First-principles data

harmonic transition-state theory on optB88-vdW//rev-vdW-DF2 gives the dissociation of adsorbed CH into C and H adatoms on Ir(111) with 9.7 preadsorbed O atoms per nm² (in-plane cell area 1.03 nm²) (remark: the same calculation in rev-vdW-DF2 missed its lab check on clean surfaces' barriers; the layer rearranges into a higher form than its reference, and a lower one may exist; the barrier may be too high, as the path starts above the reactants' lowest state; the search may have missed a lower arrangement of the layer) a log10 of the forward rate constant in s⁻¹ (200 °C) of -3.7, a log10 of the forward rate constant in s⁻¹ (300 °C) of -0.7, a log10 of the forward rate constant in s⁻¹ (400 °C) of 1.4 and a log10 of the backward rate constant in s⁻¹ (300 °C, per site at unit coverages) of 12.4. harmonic transition-state theory on rev-vdW-DF2 predicts that HCHO* → CH2* + O* on Ru(0001) precovered with 5.9 C2H5/nm² (in-plane cell area 1.02 nm²) (remark: this method missed its lab check on clean surfaces' barriers) has a log10 of the forward rate constant in s⁻¹ (200 °C) of 4.2, a log10 of the forward rate constant in s⁻¹ (300 °C) of 5.8 and a log10 of the forward rate constant in s⁻¹ (400 °C) of 6.9.